Ca10O(PO4)6 [P-6] by DFT (r2SCAN) => occupation n_3p per P atom 1.0, phosphorus 3p band centre (filled states only, valence band top at zero) -6.11 eV, occupation n_2p per O atom 5.2, oxygen 2p band centre (filled states only, valence band top at zero) -3.71 eV
francium palladium chloride (FrPd2Cl8) [No. 10] by r2SCAN+rVV10 => optical dielectric constant (real part, 633 nm) 4.4, imaginary relative permittivity (2nk) at 633 nm 4.2